Simulation summary

| compound | space group | functional | E_mix (ref. InGa₅As₆ and InAl₅As₆, both P3m1) [meV per atom] |
|---|---|---|---|
| trigonal InAl₃Ga₂As₆ | P3m1 | GFN1-xTB (tight binding) | -42.17 |